Computed values

When near-interface H interstitial in Si2N2O/Si(001) (1.0 Å into the Si from interface 1, bonded to 1 Si at charge +1, bonded to 1 Si at charge -1) is calculated with TASK (remark: one site in one model; includes a wider rearrangement of the stack; its depth differs with its charge; the same calculation in HSE06 missed its lab check), the defect effective U parameter centered on charge state 0 is -2.17 eV.
We ran DFT (r2SCAN) on N at the Cu(111)/B1-TaN(111) CSL interface (Ta termination) (one solute atom per 0.72 nm², matched at 13:9 surface cells, rotated by 13.9°, TaN strained by -2.3% and -2.3%) (remark: this method missed its lab check; an idealized interface, with no sites tried inside the TaN; the partner has distorted; the conductor would break within itself first) and found that its change in ideal work of separation per segregant atom, Rice-Wang thermodynamic model, segregant on the TaN fracture surface (negative if embrittling) is -2.27 eV and its change in Griffith work of interfacial separation due to the solute, per unit area, solute on the TaN free surface after cleavage is -0.51 J/m^2.
We ran harmonic transition-state theory on rev-vdW-DF2 on the elementary step NH3(ads) + F(ads) → NH2(ads) + HF(ads) on the Si-terminated (110) surface of Mo5Si3 (remark: this method missed its lab check on barriers; a lower minimum lies just before the saddle) and found that its lg(kf/s⁻¹) at 200 °C, site-normalised, unit coverages is 1.1, its lg(kf/s⁻¹) at 300 °C, site-normalised, unit coverages is 2.9 and its lg(kf/s⁻¹) at 400 °C, site-normalised, unit coverages is 4.3.
When Y substituting for Hf paired with Zr substituting for Hf in monoclinic hafnium oxide (charge +1, spin 1, about C1 symmetry, nucleus: Hf with 7 O at 2.08 to 2.15 Å, 2.15 Å from the atom with the most spin) is calculated with r2SCAN on HSE06 geometries, the Voronoi spin population of the atom is -0.028 electrons.
When N substituting for O paired with an Al-site vacancy in sapphire (alumina) (charge -1, C1 symmetry) is calculated with PBEsol at r2SCAN's lattice, the length of the defect's N-O bond is 1.423 Å.
We ran ωB97M-V/SMD//B3LYP-D4 with no outer waters on the aqueous [Cr(NH2OH)(OH)(H2O)4]²⁺ ion (octahedral, quartet, ligand bound by 1 O on N, protonated at amine N; ligand, in any protonation state: hydroxylamine) and found that its Cr IAO atomic charge is 1.54 e, its Σq_IAO over the NH2OH ligand is 0.27 e, its average IAO charge per water ligand is 0.18 e, its hydroxide ligand IAO charge is -0.52 e, its charge of the most positive hydrogen atom in the intrinsic atomic orbital basis is 0.446 e and its atomic spin population of chromium is 2.91.
We ran one-shot HSE06 on r2SCAN+rVV10 orbitals and geometries on a freestanding (101)-oriented tetragonal ZrO2 (P42/nmc) thin film with a thickness of 6 cation layers (indexed on a 3.6 × 3.6 × 5.2 Å cell, with 2 H2O taken up on each face, doped with 2 La for Zr and 1 O vacancy per 45 Å² cell, dopants in the outermost cation layer) (remark: not checked against measurements; includes a lasting rearrangement of the host) and found that its solution energy (hexagonal La2O3 consumed, monoclinic ZrO2 formed) is -0.702 eV per La.
When the reaction Sn(OCH3)* + F* + CH3OH(g) → Sn(OCH3)2* + HF(g) at a top Sn atom (originally bonded to 6 F) on SnF4(001) (1.65 nm² cell) is calculated with RPBE//r2SCAN+rVV10 (remark: not checked against measurements), the reaction energy of the ligand's uptake is 0.40 eV.
When gaseous Bi(OMe)2 (name: dimethoxobismuth) is calculated with binary-encounter-Bethe (BEB) theory on G0W0 levels//ωB97X-D3(BJ) (remark: not checked against measurements), the electron ionization (EI) cross-section peak energy is 73 eV.
We ran r2SCAN+rVV10 on one Nb atom on suspended single-layer 1H-MoTe2 with one O substituting for Te on the upper side (remark: this method missed its lab check) and found that its Eb at the lowest-energy site, relative to the free atom (positive = bound) is 5.33 eV, its relative energy of the deepest site (zero: Nb atom in its bulk) is 1.43 eV and its energy of the most strongly bound site measured from the adatom state on the pristine sheet is -3.17 eV.
We ran r2SCAN ΔSCF on r2SCAN+rVV10 geometries on an O atom (bonded to C and Si, and to Si of the surface; O-C 1.44 Å, O-Si 1.92 Å, O-surface Si 1.75 Å) of intact adsorbed Si(nPr)(OMe)3 on dried amorphous SiO2 surface with strained, exposed Si and a free OH density of 1.4 nm⁻² (coverage 0.69 per nm²) (remark: not checked against measurements; one small patch, and a learned potential made the glass; the surface is metastable, as it has a lower form) and found that its core-level O 1s binding-energy shift (relative to O bonded to C and Si in gaseous Si(nPr)(OMe)3, 1.42 and 1.64 Å from its heavy neighbours) is 1.58 eV, its initial-state part of the O 1s shift (relative to O bonded to C and Si in gaseous Si(nPr)(OMe)3, 1.42 and 1.64 Å from its heavy neighbours) is 2.60 eV and its final-state (screening) part of the O 1s shift (relative to O bonded to C and Si in gaseous Si(nPr)(OMe)3, 1.42 and 1.64 Å from its heavy neighbours) is -1.02 eV.
We ran r2SCAN+rVV10 on an O atom (in C6O5W; bonded to C, and to Ti of the surface; one of 2 alike) of reacted W(CO)6 (split into C6O5W (on Si and Ti) and O (on Si and Ti)) on clean (001) face of TiSi2 in the C54 structure (coverage 0.64 per nm²) (remark: the thin slab distorts; the surface is metastable, as it has a lower form; other products may be lower) and found that its interatomic distance between bonded O and C atoms is 1.18 Å, its adsorbate–surface O–Ti bond length is 2.27 Å and its perpendicular height above the outermost heavy atom of the adsorbate-free substrate is 2.3 Å.
When a Ga atom (bonded to 4 O; 3.92 Å from the defect) at interstitial H (charge -1; as a hydroxyl; nearest metals Zn at 2.4 Å, Zn at 2.4 Å, Zn at 2.6 Å, Zn at 2.7 Å and Zn at 3.2 Å) in amorphous Ga-Zn oxide (Ga:Zn = 1:1) is calculated with HSE06 on r2SCAN geometries (remark: such values missed their lab check; a learned potential made the glass; metals trap two of the electrons; includes a lasting rearrangement of the glass), the ⁷¹Ga quadrupolar coupling constant C_Q is -9.9 MHz.
We ran rev-vdW-DF2 on CH2CHCH adsorbed on Rh(100) (remark: this method missed its lab check) and found that its E_f (vs. CH4(g), H2(g)) is 1.89 eV.
We ran r2SCAN+rVV10//rev-vdW-DF2 on the surface reaction of adsorbed Si2H6 with adsorbed Cl, giving adsorbed SiH3SiH2 and HCl, on the mixed Ni/Si-terminated (010) face of NiSi with axes ordered b < a < c (remark: the same calculation in rev-vdW-DF2 missed its lab check; an adsorbate has partly split; the barrier may be far too high, as the path may not begin at the reactant's lowest pose) and found that its E_act vs. separately adsorbed reactants is 1.33 eV.
When slip by 1/2[01-1] on the (011) plane in titanium digermanide (Fddd) (between atomic planes 2.18 Å apart, axes b < a < c) is calculated with PBEsol on r2SCAN geometries (remark: not checked against measurements), the γ_usf, relaxed parallel as well as perpendicular to the slip plane is 1350 mJ/m².
When Sb-doped Zn2SnO4 (P4122), 12.5% Sb_Sn, 1.5×10²¹ cm⁻³ (periodic array of neutral dopants, at the undoped r2SCAN lattice, no spin-orbit coupling) is calculated with TASK on r2SCAN geometries (remark: not checked against measurements), the number of delocalised electrons contributed per dopant is 1.
We ran r2SCAN+rVV10 on 1L CuScP2Se6 (CuInP2S6 prototype) (in a form with the mobile ion in the middle plane, moved towards the other metal, on the polar form's lattice) (remark: not checked against measurements) and found that its energy relative to the polar phase is -36.34 meV per 10-atom cell.
We ran rev-vdW-DF2 on Ru(CH3NC(CH3)NCH2)(Me-amd) adsorbed on Al/Ru-terminated RuAl(110) (Me-amd: N,N'-dimethylacetamidinate) and found that its length of the longest C-C bond within the adsorbed species is 1.51 Å.
We ran HSE06 ΔSCF on r2SCAN+rVV10 geometries on a C atom (bonded to H, 2 C and Ru; one of 5 alike) of intact adsorbed Ru(EtCp)2 on bare Si0.5Ge0.5(100), with buckled dimers (p(2×2)) (coverage 0.82 per nm²) (remark: not checked against measurements; one random arrangement of the alloy; partly dissociated, with a bond stretched by over 18%) and found that its core-level C 1s binding-energy shift (relative to C bonded to H, 2 C and Ru in gaseous Ru(EtCp)2, a mean over 5 such atoms) is 0.05 eV.
We ran r2SCAN on HSE06 geometries on Al substituting for Si paired with Y substituting for Zr in zirconium silicate (I41/amd) (charge -1, spin 1/2, about Cs symmetry, nucleus: Si with 4 O at 1.62 to 1.63 Å, 3.41 Å from the atom with the most spin) (remark: the isotropic part lacks core polarization) and found that its isotropic HFCC of ²⁹Si is 1.72 MHz and its anisotropic HF interaction constant b for ²⁹Si (defined by A∥ = a + 2b) is -0.26 MHz.
When Al substituting for Si paired with N substituting for O in zircon-type hafnium silicate (charge +1, spin 1/2, about C1 symmetry, nucleus: Al with 3 O at 1.69 to 1.71 Å and 1 N at 1.94 Å, part of the defect, 1.94 Å from the atom with the most spin) is calculated with r2SCAN on HSE06 geometries (remark: this charge is never the stable one; the isotropic part lacks core polarization), the ²⁷Al isotropic hyperfine coupling constant is -21.6 MHz and the axial part b of the aluminum-27 hyperfine interaction (A∥ = A_iso + 2b) is 0.40 MHz.
When the gas-phase protolysis Ru(C2H5)Cp(CO)2 + CH3SH → Ru(CH3S)Cp(CO)2 + C2H6 is calculated with PBE0-D3(BJ)//ωB97X-D3(BJ) (remark: the same calculation in ωB97M-V missed its lab check on activation energies), the enthalpy of activation at 298 K (singlet pathway, from separated reactants) is 175.6 kJ/mol.
We ran RPBE//rev-vdW-DF2 on the surface dissociation step CH2CNCCH2* + * → CH2CNCCH* + H* on Co/Si-terminated CoSi2(110) and found that its activation energy (Ea) relative to the adsorbed reactant state is 1.04 eV.